First-principles data

Cu3In2Sn3 (R-3m), on the lattice of Ag3In2Sn3
functional: PBEsol
remark: doubtful
N(E) within ~0.2 eV of EF: 0.362 states/eV per atom

palladium, under biaxial strain of -0.75% in the (111) plane
functional: r2SCAN
N(E) within ~0.2 eV of EF: 2.152 states/eV per atom
average band velocity magnitude at EF: 2.931 10⁵ m/s
energy relative to the unstrained structure: 1.235 meV/atom
average in-plane stress (tensile positive): -1.981 GPa

Sn2WS2Se4 (P3m1), pressurized to 3 GPa
functional: r²SCAN+rVV10
N(E) within ~0.2 eV of EF: 0.176 states/eV per atom

Pd6YSb (P4/mmm), under uniaxial strain of +2.4% in the [001] direction, other dimensions fixed
functional: PBEsol
N(E) within ~0.2 eV of EF: 0.381 states/eV per atom
energy relative to the unstrained structure: 6.291 meV/atom
uniaxial normal stress (compression negative): 5.066 GPa

MgZnSiAl2 (I4mm)
functional: r²SCAN+SOC
N(E) within ~0.2 eV of EF: 0.292 states/eV per atom

OsV2 (P-3m1)
functional: LDA
N(E) within ~0.2 eV of EF: 0.663 states/eV per atom
average band velocity magnitude at EF: 4.745 10⁵ m/s

Mg2HfZrIr2Ga2 (P-4m2)
functional: PBEsol
N(E) within ~0.2 eV of EF: 0.408 states/eV per atom

rock-salt LaSb (Fm-3m)
functional: AM05+SOC
N(E) within ~0.2 eV of EF: 0.166 states/eV per atom